orthorhombic PdPtTe2 (space group Pmmm), under uniaxial strain of +3% in the [001] direction, other dimensions fixed | WC | density of states N(E) averaged over approximately E_F ± 0.2 eV 0.257 states/eV per atom | average v_F 4.391 10⁵ m/s